Calculated properties

With r2SCAN, we obtain for a (100) slab of Fe2GeO5 (Pmc21) (remark: may be polar) a surface energy of 1.28 J m⁻².